With r2SCAN meta-GGA, we obtain for NiMn2Se4 (space group C2/m, #12) a bulk modulus K of 66 GPa. Calculations on NaMnI3 (space group P21/m, #11) with r2SCAN+U+rVV10 yield a hole eff. mass (b direction) of 1.8 m₀, a hole effective mass mh* at 12° to the [101] axis of 10 m₀ and a hole effective mass mh* at 8° to the [10−1] axis of 22 m₀. Calculations on Sc6WSb2 (space group P-62m, #189) with r2SCAN meta-GGA yield a Re εr at 633 nm wavelength of -4.1 and an ε″(633 nm) of 22. With r2SCAN meta-GGA, we obtain for Ca2La2MgTi3O12 (space group P1, #1) a stiffness coefficient c44 of 108 GPa, a stiffness coefficient c55 of 103 GPa, a stiffness coefficient c66 of 78.6 GPa, a stiffness coefficient c14 of -3.3 GPa, a stiffness coefficient c15 of 0.0 GPa and a stiffness coefficient c16 of -7.8 GPa. Calculations on Ba3CeU2O9 (space group P3m1) with r2SCAN+U yield an electron effective mass m* of 3.90 m₀. With r2SCAN meta-GGA, we obtain for Sr3Al2SnSi (space group Imm2, #44) an average net Bader charge per Sr atom of 1.34 e, an average net Bader charge per Al atom of 0.25 e, an average net Bader charge per Sn atom of -2.19 e and an average net Bader charge per Si atom of -2.33 e. Calculations on Y2Rh12Si7 (space group P-3) with r2SCAN meta-GGA yield an average net Bader charge per Y atom of 1.82 e, an average net Bader charge per Rh atom of -0.76 e and an average net Bader charge per Si atom of 0.79 e. Calculations on VMoN2 (space group P63/mmc, #194) with r2SCAN meta-GGA yield a 3d-projected electron count per V site in the occupied bands of 3.6, a normalized first moment of the occupied V 3d projected density of states about EF of -2.79 eV, a 4d-projected electron count per Mo site in the occupied bands of 4.4, a normalized first moment of the occupied Mo 4d projected density of states about EF of -4.86 eV, a 2p-projected electron count per N site in the occupied bands of 4.1 and a normalized first moment of the occupied N 2p projected density of states about EF of -6.01 eV. With r2SCAN+U+rVV10, we obtain for InCrSbF6 (space group P1, #1) a depth of the opposite-spin VBM below the overall VBM of 0.72 eV and an onset of opposite-spin states above the bottom of the conduction band of 0.06 eV. Calculations on Rb2Pa(IO3)6 (space group R-3, #148) with r2SCAN meta-GGA yield a magnitude of e²qQ/h at the I site of 959 MHz and a frequency of the uppermost I NQR line of 280 MHz. Calculations on TmZn12 (space group I4/mmm, #139) with r2SCAN meta-GGA yield a nearest-neighbour Zn–Zn distance of 2.54 angstrom and a Tm–Zn nearest-neighbor distance of 3.08 angstrom. With r2SCAN meta-GGA, we obtain for PrSc3(BO3)4 (space group C2/c) an effective mass of electrons at an angle of 4° to [10−1] of 4.3 m₀, an electron effective mass m* along a direction tilted 24° from the reciprocal axis a* of 21 m₀ and a b-axis electron effective mass of 24 m₀.